Computed values

| formula | symmetry | case | functional | remark | net magnetic moment [μB/atom] | expt. |
|---|---|---|---|---|---|---|
| FeCoPd2 | Fm-3m | - | BLYP | - | 1.40 | - |
| FePd₃ | Pm3̄m, cubic | lattice parameters set to Ni₃Fe values | DFT (LDA) | - | 0.90 | unstrained FePd3 (phase not stated): saturation moment per atom 1.09 μB (atomically ordered, extrapolated to 0 K and infinite field, magnetic induction) |
| Co3Cu3Sn2 | R3m | - | PW91 | - | 0.30 | - |
| Co2AgCu | Cm | - | DFT (PBEsol) | - | 0.80 | - |
| Ni₂PtPd | R3̄m, rhombohedral | - | DFT (PBE) | - | 0.50 | - |
| Cu2CoSnSe4 | C2 | - | DFT (PBE) | - | 0.00 | - |
| TiNi₄GeO₈ | F4̄3m, cubic | - | DFT (LDA) | not the ground state | 0.57 | - |
| Ga₂Pd₂Sm | I4/mmm, tetragonal | -2.4% strain along [100], no Poisson relaxation | DFT (r2SCAN) | doubtful: the cells may be in different spin or electronic states, so their differences needn't come from the stated change | 1.21 | - |
| ReMoSe₃Te | P3m1, trigonal | - | LDA (VWN) | - | 0.00 | - |
| CrInNa₂O₄ | C2/m, monoclinic | - | PBE+U | - | 0.38 | - |
| Mn₂CaSb₂ | P3̄m1, trigonal | (0001) biaxial strain, ε = -1.6% | DFT (PBEsol) | - | 0.00 | - |
| VFePbO₅ | C2/m, monoclinic | - | DFT (r2SCAN) | - | 0.00 | - |